First-principles data

Ti6GaGe (P-6m2) / r²SCAN / R at λ = 450 nm: 52 % / R at λ = 550 nm: 57 % / R at λ = 633 nm: 54 % / R at λ = 650 nm: 53 %
Y2PdGa6 (P-3m1) / r²SCAN / R at λ = 450 nm: 60 % / R at λ = 550 nm: 58 % / R at λ = 633 nm: 61 % / R at λ = 650 nm: 61 %
CoNiPt (I4mm) / r²SCAN / R at λ = 450 nm: 64 % / R at λ = 550 nm: 70 % / R at λ = 633 nm: 67 % / R at λ = 650 nm: 66 %
Zr2NiIr (Pmn21) / r²SCAN / R at λ = 450 nm: 50 % / R at λ = 550 nm: 56 % / R at λ = 633 nm: 56 % / R at λ = 650 nm: 56 %
GdIn3 (Pm-3m) / r²SCAN / R at λ = 450 nm: 66 % / R at λ = 550 nm: 69 % / R at λ = 633 nm: 71 % / R at λ = 650 nm: 72 %
PdSi (P4/nmm) / r²SCAN / R at λ = 450 nm: 56 % / R at λ = 550 nm: 46 % / R at λ = 633 nm: 46 % / R at λ = 650 nm: 47 %
Sr2MgPt2 (Immm) / r²SCAN / R at λ = 450 nm: 38 % / R at λ = 550 nm: 42 % / R at λ = 633 nm: 51 % / R at λ = 650 nm: 52 %
Ti6ZnTe2 (P-62m) / r²SCAN / R at λ = 450 nm: 54 % / R at λ = 550 nm: 52 % / R at λ = 633 nm: 55 % / R at λ = 650 nm: 55 %
Y2RhPtGa4 (Amm2) / r²SCAN / R at λ = 450 nm: 48 % / R at λ = 550 nm: 52 % / R at λ = 633 nm: 55 % / R at λ = 650 nm: 54 %
TaRu5 (P-62m) / r²SCAN / R at λ = 450 nm: 66 % / R at λ = 550 nm: 69 % / R at λ = 633 nm: 71 % / R at λ = 650 nm: 70 %
Hf6NiGe2 (P-62m) / r²SCAN / R at λ = 450 nm: 51 % / R at λ = 550 nm: 48 % / R at λ = 633 nm: 56 % / R at λ = 650 nm: 56 %
RbKHgZnAs2 (P3m1) / r2SCAN+rVV10 / R at λ = 450 nm: 34 % / R at λ = 550 nm: 32 % / R at λ = 633 nm: 27 % / R at λ = 650 nm: 27 %